Simulation summary

With LDA, we obtain for γ-Ni (under an applied pressure of 4.5 GPa) a density of states within about 0.2 eV of the Fermi level of 1.611 states/eV per atom, a mean Fermi velocity of 2.926 10⁵ m/s, a spin polarisation near the Fermi level of -79.09 %, a largest spin moment on one atom of 0.604 μB and an enthalpy relative to the hcp structure of -21.94 meV/atom. When Ni (fcc, Fm-3m) at ambient pressure is measured, the ordered moment is 0.6 μB (for Ni, 0 K, neutron diffraction). Calculations on NbSi₃C₂Ge₂ (P3m1) (under an applied pressure of 4 GPa) with GGA-PBE yield a lattice constant a of 3.077 Å, a lattice constant c of 13.79 Å, a density of 5.086 g/cm³, a mean distance to the nearest neighbour of 2.113 Å and a mean distance from the Nb site to its 10 nearest neighbours of 2.910 Å.